Q: What does HSE06+D3(BJ) give for an isolated sheet of triclinic AgSeO₃ [P1̄, No. 2] (1 layer)?
A: The theoretical band-gap energy is 1.15 eV.